DFT results

When a surface Mg atom (bonded to 5 O, and to N of the adsorbate; 0.1 Å above the adsorbate-free surface's top heavy atom) beside intact adsorbed NH3 on clean MgO(100) surface (0.71 nm⁻² coverage) is calculated with PBEsol ΔSCF on r2SCAN+rVV10 geometries (remark: its calibration, in a metal, may not carry over), the BE(Mg 2p3/2) relative to E_vac of the surface prior to adsorption (single-line experimental calibration) is 53.42 eV.
We ran r²SCAN on an O atom (bonded to 1 In, 1 Ga and 2 Zn; 2.76 Å from the defect) at an O vacancy (charge +2; the missing O was bonded to 1 In, 1 Ga and 2 Zn; nearest metals Zn at 2.1 Å, Zn at 2.3 Å, In at 2.5 Å, Zn at 3.0 Å and Ga at 3.1 Å) in amorphous InGaZnO4 (cooled at 3 K/ps) (remark: not checked against measurements; a learned potential made the glass; includes a lasting rearrangement of the glass; without the cell's charged background, about 0.2 eV higher per unit of positive charge; with the core hole its sign may differ) and found that its initial-state O 1s core-level binding energy shift relative to the O average in the defect-free film is 0.93 eV and its initial-state O 1s core-level shift (CLS) from the same atom's binding energy in the pristine structure is 0.62 eV.